DFT results

O-vacancy defect near the HfO2(100) (orthorhombic)/SiO2 (amorphous) interface, depth 0.7 Å in o-HfO2 (from interface 1), 2-fold Hf-coordinated site by TASK (remark: one site in one model; the same calculation in HSE06 missed its lab check) -> Fermi energy, from the orthorhombic HfO2 VBM, at which charge states +1 and 0 are equally stable 4.51 eV